DFT results

[hybrid DFT (HSE06)] Ga6P5As (P31m), (10-10) face, 5.8 Å thick: EA = 4.31 eV
[DFT (r2SCAN)] Ru4AuAl5 (P4/mmm), (110) surface, 6.4 Å film: electron work function = 4.83 eV
[PET-OMAD-S (machine-learned potential)] Ca4MgSe5 (R-3m), neutral Se vacancy (site 3 of 3), 40-atom cell, from the pure elements: E_f = 4.24 eV
[RS-DDH] ordered InSe0.75S0.25 (Pmm2), Ge dopant on an In site (Ge_In) (site 4 of 4), site fraction 1/16: calculated electronic gap between occupied and empty levels = 0.000 eV